First-principles data

Q: What does DFT (r2SCAN) give for a Ge dangling bond (backed by two Ge and one O) with added H near the interface of GeO2 on Ge(001) (0.8 Å into the Ge from interface 1) (remark: one site in one model; this method missed its lab check)?
A: The Ge-H bond length, charge state 0 is 1.511 angstrom, the harmonic-approximation Ge-H stretch wavenumber ν̃ at q = 0 is 2215 cm^-1, the anharmonic Ge–H stretch-mode frequency at charge state 0 is 2149 cm^-1, the harmonic ν(Ge-D) at q = 0 is 1578 cm^-1 and the anharmonic Ge-D stretch wavenumber at charge state 0 is 1544 cm^-1.